DFT results

Formula; Space group; System; Method; ΔE_f [eV atom⁻¹]; expt.
Ca₃Rh₄CdIn₂; No. 2; nonmagnetic calculation; r2SCAN; -0.45; -
VS; P63mc; -; PBE; -0.90; VS (phase not stated): formation enthalpy -188 kJ/mol, or -0.974 eV/atom (298 K)